Computed values

compound; space group; system; theory; remark; result
PdRuY₂; Fm3̄m; (331) facet; r2SCAN; -; surface formation energy 1.46 J m-2
diamond (C), doped with 10^19.3 cm⁻³ B, grown at 1700 °C; -; -; VASP (PBEsol); an upper limit; log10(compensating charge concentration [cm^-3]) 12
K2NiF4-type Rb2ZnF4; I4/mmm; Ba on Rb's site; the study of a defect (r2SCAN, against HSE06's band edges, with one trapped carrier's self-interaction removed); -; formation energy of the defect with the Fermi level at mid-gap, under growth conditions that favour it -0.46 eV
Ca3Pd2; R-3; -; r2SCAN; -; V/N 25.9 Å³/atom
BaSi2B2O8; Pnma; neutral Si vacancy, Si-rich; r2SCAN; -; E_form 13.32 eV
ZrSbH; P4/nmm; (001) facet; r2SCAN+rVV10; -; surface formation energy 0.80 J m-2
GaPt₅P; P4/mmm; (001) facet; r2SCAN+rVV10; -; surface formation energy 1.76 J m-2
TiC on GaN with an interlayer of 13 aluminum nitride planes followed by one gallium nitride plane (strain −0.7%, indium in plane no. 4 of the channel); -; -; our DFT code (PBE); planes in order from the GaN; "sheet electron density 18.2 10¹²/cm²; mean energy barrier height 2.33 eV; minimum nitride-plane buckling 0.59 Å; depth of the channel electron gas 8.02 Å; energy spacing of the quantised sub-bands 1.05 eV"